Q: What does PBE give for low quartz (SiO2)?
A: The energy relative to the C2221 structure is 7.20 meV/atom.